r²SCAN on HSE06 geometries run on corundum (Al₂O₃), nearest-neighbor V_Al–Ga_Al pair, charge 0, spin 3/2, about C1 symmetry, nucleus: O with 3 Al at 1.87 to 1.94 Å, 3.23 Å from the atom with the most spin (remark: a state with opposed spins is lower; the ground state is unsure; in a test radical the isotropic part was over 25% off the all-electron value) finished: ¹⁷O A_iso = -30.0 MHz, uniaxial hyperfine constant b of the oxygen-17 nucleus (A∥ = a + 2b) = -36.8 MHz
HSE run on low quartz (O₂Si), nearest-neighbor Cuᵢ–Hf_Si pair, charge 0, spin 1/2, about C1 symmetry, nucleus: Cu with 2 O at 2.14 to 2.17 Å and 1 Hf at 2.61 Å, part of the defect and with the most spin (remark: transition-metal guests' couplings missed their lab check; this charge is never the stable one; much of the isotropic part may be the PAW potential's error; the orbital term is left out, and may be large) finished: smallest-magnitude principal value of the ⁶³Cu hyperfine tensor = 4246 MHz, middle-magnitude principal ⁶³Cu HFCC = 4252 MHz, principal value of A(⁶³Cu) with the largest magnitude = 4329 MHz, core-polarization contribution to the isotropic hyperfine coupling constant of ⁶³Cu = 29.0 MHz
r²SCAN on HSE06 geometries run on monoclinic O₂Zr, nearest-neighbor Y_Zr–Nb_Zr pair, charge -1, spin 1/2, about C1 symmetry, nucleus: O with 1 Zr at 2.01 Å, 1 Nb at 2.03 Å and 1 Y at 2.29 Å, 2.03 Å from the atom with the most spin (remark: in a test radical the isotropic part was over 25% off the all-electron value) finished: ¹⁷O A_iso = 0.23 MHz, uniaxial hyperfine constant b of the oxygen-17 nucleus (A∥ = a + 2b) = -3.56 MHz
r²SCAN-D4/SMD//B3LYP-D4 run on Si-Si bond breaking in SiF₂-Si by H2O with NH₃ assistance, edge site, ten-atom Si cage with H termination, (100)-face cluster model, aqueous, associative pathway, 3 additional explicit waters, etchant concentration 1 mol/L (remark: this method missed its lab check) finished: relative Gibbs energy of the pre-reactive complex (25 °C, separated reactants as zero) = 31.8 kJ mol⁻¹, activation free energy from the separated reactants to the first transition state (Si–O bond formation) at 25 °C = 32.0 kJ mol⁻¹, relative free energy ΔG of the adduct IM1 at 25 °C (separated reactants taken as zero) = 13.7 kJ mol⁻¹, ΔG(separated reactants → TS2) at 25 °C (H transfer) = 14.5 kJ mol⁻¹, Gibbs energy ΔG of the 2nd intermediate (addition complex) relative to the infinitely separated reactants at 25 °C = -20.4 kJ mol⁻¹, free energy of the third TS referenced to infinitely separated reactants (Si–Si breaks) at 25 °C = 9.1 kJ mol⁻¹
finite-field PBEsol run on Si(110) covered with hydrogen except at the reacting site, those unreacted Si-H bonds that were held in place (6 per cell) around the step SiCl4(g) → SiCl3* + Cl* (at two bonded surface atoms (bare Si and bare Si)), cell area 1.3 nm² (remark: not checked against measurements; each bond is taken as a local mode) finished: total IR absorption intensity of these bonds' stretches in the step's initial state (E-field along the surface normal) = 44 km/mol
HSE run on wurtzite GaN in P63mc, Pd on Ga's site, charge -1, spin 1, about Cs symmetry, nucleus: N with 3 Ga at 1.87 to 1.91 Å and 1 Pd at 2.15 Å, 2.15 Å from the atom with the most spin, mean of 2 alike finished: a_iso(¹⁴N) = 4.83 MHz, dipolar hyperfine coupling T of ¹⁴N (A∥ = A_iso + 2T) = 2.23 MHz, CQ(¹⁴N) = -1.01 MHz, ηQ = 0.06, integrated spin magnetization in the atom's Voronoi volume = 0.112 electrons, PAW-sphere s spin population of the atom = 0.004 electrons
DD-PBE0 on HSE06 geometries run on diamond (C), Ag_C, charge +2, spin 1/2, about C3v symmetry, nucleus: C with 3 C at 1.47 to 1.50 Å and 1 Ag at 1.90 Å, 3.16 Å from the atom with the most spin, mean of 3 alike finished: ¹³C Fermi contact term a = 3.35 MHz, ¹³C anisotropic hyperfine parameter b (A∥ = a + 2b) = 4.54 MHz, integrated spin magnetization in the atom's Voronoi volume = 0.033 electrons
HSE run on zircon-type HfO₄Si, nearest-neighbor Si_Hf–Si_Hf pair, charge +1, spin 1/2, about C1 symmetry, nucleus: O with 1 Si at 1.70 Å and 1 Hf at 2.35 Å, with the most spin finished: ¹⁷O A-tensor eigenvalue of smallest magnitude = 88.0 MHz, ¹⁷O HFC principal value Aii (second largest in magnitude) = 91.2 MHz, ¹⁷O HFC principal value Aii (greatest in magnitude) = -302 MHz, core-polarization contribution to the ¹⁷O isotropic hyperfine coupling constant = 110 MHz